Simulation summary

Formula, Symmetry, System, Theory, Result, experiment
titanium nitride, Fm-3m, using the HfN cell parameters, LDA, bulk modulus 119 GPa, "unstrained TiN (cubic, Fm-3m): bulk modulus = 325 GPa"
Sn2Ge3, R-3m, -, GFN1-xTB (tight binding), volume 27.5 Å³ per atom, -
TaVCo4, F-43m, -, PBEsol, density 11.15 g/cm³; mean distance to the nearest neighbour 2.436 Å; lattice constant a 6.531 Å; mean distance from the V site to its 16 nearest neighbours 2.737 Å, -
GaScN2, P4/mmm, -, PET-MAD-S 1.6+D3(BJ) (machine-learned potential), volume 10.4 Å³ per atom, -